First-principles data

Calculations on BaMn₂O₄ (I4₁/a) with r2SCAN yield a mass per unit volume of 5.36 g/cm³, an energy above the lowest-energy combination of other phases of 55 meV/atom and a crystal binding energy relative to isolated atoms of 5.21 eV per atom.
With r2SCAN+rVV10, we obtain for Sb₂SiTe₅ (P-1) an average volume per atom of 32.3 Å³ per atom.
With HSE06, we obtain for beryllium aluminate (Fd-3m) a theoretical direct band gap of 8.64 eV. Measurements on BeAl2O4 (Pnma) find a band gap of 9.0 eV (approximate value).
Calculations on Cu₂MnWTe₅ (P-42₁m) with r2SCAN+rVV10 yield an average volume per atom of 28.0 Å³ per atom.
Calculations on CuFeRh₂O₅ (P-6m2) with HSE06 yield a theoretical energy band gap of 1.54 eV.
Calculations on CuI (P21/m) with r2SCAN+rVV10 yield a net magnetic moment μ of 0.00 μB/atom.
Calculations on a CeSm₂Ru₂(2 2 1) slab (C2/c) with r2SCAN yield a vacuum work function of 2.87 eV.
With PBEsol+DMFT at 600 K with a fixed double counting, paramagnetic, we obtain for Mg₃Co₃In₄ (Im-3m) (double counting: fixed, bands: pbesol, kelvin: 600) a DMFT spectral gap in the paramagnetic state of 0.0 eV, an effective mass enhancement from dynamical mean-field theory of 1.73, a Sommerfeld constant per formula unit calculated within DMFT of 48.9 mJ/(mol K²), a largest PM-state long-lived site magnetic moment along one axis calculated with DMFT of 0.55 Bohr magnetons and a maximum DMFT instantaneous local moment √⟨m_z²⟩ of 1.42 Bohr magnetons.
With r2SCAN, we obtain for ζ-niobium pentoxide a net magnetic moment μ of 0.00 μB/atom.
With r2SCAN, we obtain for Ca₂Fe₂TaN₅ (P-42₁m) a largest atom-resolved magnetic moment of 2.10 Bohr magnetons, a magnetisation μ_0M of 0.00 T and a magnetic energy difference ΔE = E_other − E_FM (lowest-energy other order) of -115 meV per magnetic atom.
Calculations on Zn₂GaSbN₄ (I-4) with r2SCAN yield an average volume per atom of 12.4 Å³ per atom.
With G0W0 with spin-orbit coupling, we obtain for Tl₄SnS₄ (C2/m) a theoretical energy band gap of 1.28 eV. Measurements on Tl4SnS4 (monoclinic) find a band gap of 1.31 eV.